Calculations on KNa2TlBrCl3 (Pm) (-3% biaxial strain in the (001) plane) with DFT-PBEsol yield a V/N of 26.5 Å³ per atom.